Calculated properties

Calculations on the (001) surface plane of α-magnesium dihydride in P4_2/mnm (9.0 Å thick film) with PBE yield a surface energy of 0.68 J/m².
With SevenNet-l3i5 (machine-learned potential), we obtain for bismuth substituting for tantalum (BiTa) (site 2 of 2) in TaWN2 in Pmm2 (1 out of 6) a substitution energy of 5.97 eV.
Calculations on a two-dimensional (2D) nanosheet of AlIn4GaTe3Se3 with PBEsol yield a formation energy of -0.39 eV per atom.
With PBE+D3(BJ), we obtain for NbMoSe4 in Pmmn a shear modulus (Hill average) of 33.34 GPa and a Young's modulus (Hill average) of 83.37 GPa.
Calculations on a neutral oxygen vacancy (VO) in NiAs-type barium monoxide in P6_3/mmc (36-atom host supercell, Ba-rich regime) with r²SCAN yield a formation energy of 0.66 eV.
Calculations on a two-dimensional (2D) nanosheet of ordered In0.5Ga0.5Se0.625S0.375 with PBE yield an energy of mixing from In8Se5S3 and Ga8Se5S3 as such sheets of 14.87 meV/atom.
Calculations on a neutral zinc-on-zirconium antisite defect (ZnZr) in C15 ZrZn2 in Fd-3m (simulation box of 24 atoms) with r²SCAN yield a density of states within about 0.4 eV of the Fermi level of 0.728 states/eV per atom.
With PBEsol, we obtain for the (010) surface of Hf2TiMoC4 in C2/m (4.7 Å film) a density of states within about 0.2 eV of the Fermi level of 0.529 states/eV per atom.
Calculations on tantalum substituting for hafnium (TaHf) (site 1 of 2) in ordered Hf0.5Zr0.25Ti0.25O2 in Pm (1 out of 4) with PBEsol yield a net spin moment of the cell of 1 μB and a largest spin moment on one atom of 0.436 μB.
Calculations on ThSe2S in Pm with rVV10 yield a formation energy of -1.45 eV per atom.
With PW91, we obtain for ordered Si0.5Sn0.5 in R3m (remark: doubtful) a density of states within about 0.4 eV of the Fermi level of 0.114 states/eV per atom.
With MACE-MPA-0 (machine-learned potential), we obtain for Si substituting for Al (next to 4 Cu and 4 Ir) in IrCoCuAl3 in P4mm (1 in 12) a substitution energy of 0.93 eV.